DFT results

gaseous (cyclopentadienyl)tris(dimethylamido)zirconium (ZrCp(NMe2)3), N atom (bonded to 2 C and Zr; one of 3 alike), isolated molecule by HSE06 ΔSCF on r2SCAN+rVV10 geometries (remark: its lab check passed, but lacked some of these elements) => N 1s BE (vs. E_vac, one-point calibration to experiment) 402.88 eV, EB(N 1s) − EB(N 1s of N bonded to 3 H in gas-phase NH3) -2.64 eV
dissociative electron capture by gaseous ReO2F2 to give ReOF2 + O⁻ by ωB97M-V//ωB97X-D3(BJ) (remark: not checked against measurements) => thermodynamic energy threshold E_thr at 0 K 3.98 eV